Calculated properties

We ran PBEsol with a finer k-mesh on r2SCAN+rVV10 geometries on ferroelectric orthorhombic (Pca2_1) Hf0.5Zr0.5O2(001) sandwiched between short-circuited Si-terminated CoSi2(001) electrodes (8 cation planes thick, ordered alloy, fluorite-type CoSi2 strained to fit the film, abrupt single-domain model, polarization counted from cubic fluorite, with 1/2 O added for each outermost cation at its top interface) (remark: not checked against measurements; the electrode is strained by up to 5.1%) and found that its energy difference between polarization states (up minus down) is -0.01 J m-2. We ran HSE06 ΔSCF on r2SCAN geometries on Sr on La's site next to a vacancy of O in hexagonal La2O3 (P-3m1) (charge +1, on the O site with 4 La at 2.37 to 2.45 Å, atom: O with 5 La at 2.63 to 2.78 Å and 1 Sr at 2.68 Å, 2.7 Å from the defect) (remark: such values missed their lab check) and found that its oxygen 1s core-electron binding energy minus its value at the same site in the defect-free lattice is -0.02 eV and its O 1s core-level shift with respect to the site-averaged pristine bulk value is -0.28 eV. We ran TASK on V_O near the a-ZrO2/a-Al2O3 interface (interface 1, depth 0.6 Å into a-ZrO2, 3 zirconium neighbors) (remark: one site in one model; the glass itself may hold the carrier; not converged with the cell's size; a lower structure may be missing; the same calculation in HSE06 missed its lab check) and found that its ε(+2/+1) − E_VBM, a-ZrO2 is 3.70 eV. When Zr on C's site at the intrinsic stacking fault on (111) in C (Fd-3m) (charge 0) is calculated with PBEsol on rescaled r2SCAN geometries (VASP) (remark: not checked against measurements; a lower structure may be missing), the segregation energy at the site closest to the fault plane (negative = bound) is -0.779 eV. We ran r2SCAN+rVV10//rev-vdW-DF2 on N2 on the Al/Cu-terminated η2-CuAl(001) surface, with a the longest and b the shortest cell axis (remark: the same calculation in rev-vdW-DF2 missed its lab check on binding energies) and found that its harmonic-oscillator adsorption free energy at 10 Pa, 200 °C is 0.81 eV, its harmonic-oscillator adsorption free energy at 10 Pa, 300 °C is 1.02 eV and its harmonic-oscillator adsorption free energy at 10 Pa, 400 °C is 1.22 eV. We ran RPBE//r2SCAN+rVV10 on the reaction N-AlMeCl* + NH2 → N-AlCl(NH2)* + Me (ligand's substitution by a radical; following N-H* + AlMe2Cl → N-AlMeCl* + CH4; the grafted Al is bonded to one N and one NH2 of the surface) on AlN(10-10) slab whose top Al atoms each carry one NH2 and whose top N atoms each carry one H (periodic cell with a 0.93 nm² cross section) (remark: not checked against measurements) and found that its E(TS) − E(adsorbed reactants) is 1.01 eV, its saddle-point energy relative to the reactant asymptote is 1.00 eV and its backward activation energy from the adsorbed product complex is 2.04 eV. When the polar Pca2₁ phase of Hf0.5Zr0.5O2 with 6.25 cat.% Zn and 6.25 cat.% W (stress-free, one SQS (Hf14Zr14Zn2W2O64), homogeneous switching, polar layers become spacers and spacers become polar) is calculated with GGA-PBEsol (remark: not checked against measurements; another path to the same state is lower), the polarisation switching barrier is 72.1 meV per formula unit. We ran G₀W₀@r2SCAN + r2SCAN relaxation energies on the point defect Br_N in ordered Ga0.125Al0.875N (Cm, No. 8) (chemically ordered alloy, 4b position with a first shell of 3 Al and 1 Ga at a mean radius of 1.90 Å) (remark: the host's gap may be too narrow; not converged with the cell's size; not checked against measurements) and found that its (2+/1+) thermodynamic transition level above the valence band edge is 4.60 eV and its (1+/0) thermodynamic transition level above the valence band edge is 4.79 eV. We ran RPBE//r2SCAN+rVV10 on the reaction Zr* + 4 F* + 3 HNMe2(g) → Zr vacancy + ZrF(NMe2)3(g) + 3 HF(g) at a top Zr atom (originally bonded to 6 F) on β-ZrF4(-111) (1.80 nm² cell) (remark: r2SCAN+rVV10 missed its lab check on which materials etch) and found that its overall reaction energy per atom removed is 4.37 eV. We ran r2SCAN+rVV10 on the point defect In_Bi in paraguanajuatite (bismuth selenide) and found that its indium Bader net charge at a total defect charge of 0 is 1.21 e. We ran r2SCAN+rVV10 on the reaction O-InEt2* + H2O → O-InEt(OH)* + C2H6 (co-reactant's ligand exchange; following O-H* + InEt3 → O-InEt2* + C2H6; the grafted In is bonded to two O of the surface) on amorphous InGaZnO4 with 6.9 × 10¹⁴ OH groups/cm² (periodic cell with a 1.16 nm² cross section) (remark: one patch of a glass that a learned potential made; other bonds change too; charges from the smooth valence density) and found that its QTAIM charge on the reacting In atom at the transition state is 1.51 e, its QTAIM charge on the reacting C atom at the transition state is -0.37 e, its QTAIM charge on the reacting O atom at the transition state is -1.27 e and its QTAIM charge on the reacting H atom at the transition state is 0.42 e. When (0001)-oriented wurtzite Al0.86Sc0.14N between short-circuited nitrogen-terminated VN(111) electrodes (thickness = 8 cation planes, lower-concentration cation in ordered zigzag chains, misfit strain applied to the rock-salt VN electrodes, abrupt interfaces and a single domain assumed) is calculated with spin-polarized r2SCAN+rVV10 on geometries relaxed without spin (remark: the same calculation in HSE06 missed its lab check; an electrode reconstructed), the electron Schottky barrier height with polarization pointing away from the interface is 2.76 eV, the φBn at the interface where P points from the film into the electrode is 2.94 eV, the φBp at the interface where P points from the electrode into the film is 1.14 eV and the hole barrier height for polarization directed toward the interface is 0.96 eV. When Al_Sn–In_Sn in cassiterite (tin dioxide) (charge -1, spin 1/2, about Cs symmetry, nucleus: Sn with 6 O at 2.02 to 2.11 Å, 3.72 Å from the atom with the most spin) is calculated with HSE (remark: the isotropic part lacks core polarization), the smallest-magnitude principal value of the ¹¹⁹Sn hyperfine tensor is 15.3 MHz, the ¹¹⁹Sn hyperfine A-tensor eigenvalue with the second-largest absolute value is 16.3 MHz and the largest-magnitude principal value of the ¹¹⁹Sn hyperfine tensor is 16.7 MHz. We ran r2SCAN+rVV10 on rev-vdW-DF2 geometries on an ordered monolayer of the amine C12H27N (R-NH2 → RNH2*, R = dodecyl) on clean Ta(110) (5.21 molecules/nm², 2 per cell) (remark: this kind of calculation missed its lab check; such changes were mostly too negative) and found that its work function change upon coating is -3.25 eV. When gaseous GeF4(py) (name: tetrafluoro(pyridine)germanium) is calculated with binary-encounter-Bethe (BEB) theory on G0W0 levels//ωB97X-D3(BJ) (remark: this method missed its lab check), the maximum of the total ionization cross section σ_ion(E) for electron collisions is 19.2 Å². When the point defect B_C in 3C-silicon carbide (total spin moment of 1 μB in the 0 charge state and 0 μB in the -1 charge state) is calculated with DD-r2SCAN (remark: such values missed their lab check), the 0 K emission peak width (FWHM) for capture of a CBM electron by the 0 charge state is 0.46 eV. When the reaction AlH2(Cp)* → AlH2* + (Cp)* on Al-terminated NiAl(100) is calculated with RPBE//rev-vdW-DF2 (remark: an adsorbate's ring lies on the surface, and has nearly left its metal; the barrier may be far too high, as the top wasn't joined to the reactant; no saddle, as the path falls straight to the products), the maximum energy along the proposed reaction path, relative to the adsorbed reactant is 0.45 eV. When In_Ga at the P core of the 90° Shockley partial dislocation in gallium phosphide (F-43m, No. 216) (Burgers vector 1/6⟨112⟩, line along ⟨110⟩, glide plane (111), core structure: glide set, with the double-period reconstruction, one defect per 15.4 Å of line) is calculated with HSE06 on r2SCAN geometries (remark: the same calculation in r2SCAN missed its lab check in Si; the core shifts or is rebuilt, so it depends on the defects' spacing), the binding energy to the dislocation in charge state 0 (positive = attractive) is 0.33 eV. We ran DD-RSH-CAM on interstitial Pd in alpha-Ga2O3 (R-3c) (remark: a lower state may be missing; this method missed its lab check on levels) and found that its 300 K emission peak width (FWHM) for capture of a CBM electron by the +3 charge state is 0.85 eV. When an ordered monolayer of the alkyne C12H5F17 (R-C≡CH → RCC* + ½ H2, R = 1H,1H,2H,2H-perfluorodecyl) on pristine TiN(100) (3.74 molecules/nm², 2 per cell) is calculated with r2SCAN+rVV10 on rev-vdW-DF2 geometries (remark: this kind of calculation missed its lab check; such changes were mostly too negative), the work function change upon coating is 2.64 eV. We ran r²SCAN on the 17 O atoms (those within 4 Å of the defect) at an O vacancy with one H 2.7 Å away (charge -1; as H on metal; the missing O was bonded to 2 In and 2 Zn; the metals nearest to the vacant site are In at 1.7 Å, Zn at 1.9 Å, In at 2.0 Å, Zn at 2.7 Å and Ga at 3.6 Å) in amorphous In-Ga-Zn-O (In:Ga:Zn = 5:1:6) (remark: not checked against measurements; a learned potential made the glass; it may ionize in a larger cell; metals trap two of the electrons, and in HSE06 such forms are almost never as stable as charge +1; without the cell's charged background, about 0.2 eV higher per unit of positive charge) and found that its initial-state contribution to the mean oxygen 1s binding-energy shift from the same atoms in the absence of the defect is -0.08 eV. We ran rev-vdW-DF2 on the reaction Ir(MeCp)(cod)* → Ir(MeCp)* + cod* on Ir(211) precovered with 7.7 O per nm² (1.82 nm² cell, cod: 1,5-cyclooctadiene) (remark: this method missed its lab check on clean surfaces' barriers; an adsorbed state may be short-lived; DFT didn't follow the whole path) and found that its activation energy from the adsorbed reactant is 1.17 eV. When an O vacancy with added F near the interface of nitrided SiO2 on the polar faces of 4H-SiC (0.6 Å into the amorphous SiO2 from interface 2, the C face, (000-1), of 4H-SiC against nitrided SiO2) is calculated with HSE (remark: one site in one model; its depth differs with its charge), the total spin magnetization in charge state 0 is 1 Bohr magnetons, the length of the shortest bond formed by the F atom, with Si, charge state 0 is 1.584 angstrom, the IAO charge on the fluorine atom (q = 0) is -0.54 e and the Hirshfeld spin population of the most spin-polarized atom, C, charge state 0 is 0.64 Bohr magnetons. We ran rev-vdW-DF2 on the reaction Mo(N(CH3)2)2* → Mo(N(CH3)2)* + N(CH3)2* on Mo/Si-terminated tetragonal MoSi2(110) and found that its molybdenum-nitrogen distance in the activated complex (bond being broken) is 3.18 angstrom, its abs(ν_imag) at the TS, rigid slab is 54 cm^-1, its net Bader charge of the adsorbate at the transition state is -0.76 e and its ZPE correction to Ea,fwd is -0.02 eV. When CH2 adsorbed on Cl-precovered Mo(110) with 8.9 Cl atoms per nm² (simulation cell of 1.12 nm² in the surface plane) is calculated with optB88-vdW//rev-vdW-DF2 (remark: the same calculation in rev-vdW-DF2 missed its lab check on clean surfaces; the layer rearranges into a higher form than its reference, and a lower one may exist), the formation energy relative to CH4(g) and H2(g) is 1.37 eV and the change in adsorption energy relative to the clean surface (positive = weaker binding) is 1.07 eV. We ran HSE06 on r2SCAN geometries on an O atom (bonded to 1 In, 1 Ga and 1 Zn; 3.38 Å from the defect) at interstitial H (charge -1; as a hydroxyl; nearest metals Ga at 2.4 Å, Ga at 2.6 Å, Ga at 2.6 Å, Zn at 2.7 Å and Zn at 2.8 Å) in amorphous In-Ga-Zn-O (In:Ga:Zn = 1:1:4) (remark: such values missed their lab check; a learned potential made the glass; it may ionize in a larger cell; metals trap two of the electrons, and in HSE06 such forms are almost never as stable as charge +1; includes a lasting rearrangement of the glass) and found that its C_Q(¹⁷O) is 5.63 MHz. When an N atom (in C16H41N4Ta; bonded to 2 C and Ta) of reacted Ta(NtBu)(NEt2)3 (turned into C16H41N4Ta (with H2 from the slab, on O)) on a-Al2O3 with OH coverage of 7.2 nm⁻² (surface concentration Γ = 0.45 nm⁻²) is calculated with r2SCAN ΔSCF on r2SCAN+rVV10 geometries (remark: its lab check passed, but had no case like this; one small patch, and a learned potential made the glass; the surface is metastable, as it has a lower form; other products may be lower), the BE(N 1s) relative to E_vac of the surface prior to adsorption (single-line experimental calibration) is 403.56 eV. We ran DD-RSH-CAM on the point defect Fe_Y in cubic yttrium oxide (Wyckoff 8a site, 6-fold coordinated by O, mean neighbour distance 2.28 Å) (remark: a further charge may be stable; this method missed its lab check) and found that its highest stable charge q is 2 e. When a Zn atom (bonded to 4 O; 3.48 Å from the defect) at an O vacancy holding one H (charge -1; as H on metal; the missing O was bonded to 4 Zn; nearest metals Zn at 1.6 Å, Zn at 1.6 Å, Zn at 1.8 Å, Zn at 2.1 Å and Zn at 3.3 Å) in a-In-Zn-O (cation ratio In:Zn = 1:2) is calculated with HSE06 on r2SCAN geometries (remark: such values missed their lab check; a learned potential made the glass; it may ionize in a larger cell; metals trap two of the electrons, and in HSE06 such forms are almost never as stable as charge +1; the sign means little, as η is near 1), the ⁶⁷Zn NMR quadrupolar coupling parameter C_Q is 17.9 MHz. When an ordered monolayer of the carboxylic acid C8H8O2 (R-COOH → RCOO* + ½ H2, R = benzyl) on clean Al(111) (4.15 molecules/nm², 2 per cell) is calculated with rev-vdW-DF2 (remark: this kind of calculation missed its lab check; such tilts were far too large), the average inclination of the tails to the substrate normal is 58 °. When an O interstitial near the Al2O3/GaN(0001) interface (0.0 Å into the GaN from interface 2, the N face, (000-1), of GaN against Al2O3, bonded to 3 Ga at charge +2, bonded to 3 Al at charge -2) is calculated with HSE (remark: one site in one model; a metastable level; not converged with the cell's size; this method missed its lab check; includes rebonding), the ΔQ between the relaxed geometries of charge states 0 and -1 is 12.7 amu^½ Å. When a shorted BaTiO3-based FeCAP (P4mm phase, (001) orientation) with Pt(001) electrodes (17 cation planes thick, ending in BaO, fcc Pt strained to fit the film, abrupt single-domain model, with La in place of all the outermost cations at its top interface, polarized away from the top interface, reached by spontaneous reversal from the opposite polarity) is calculated with PBEsol on r2SCAN+rVV10 geometries (remark: not checked against measurements), the shift of the top interface's electron barrier from the stoichiometric interface's (with the stoichiometric capacitor polarized the opposite way) is 0.01 eV.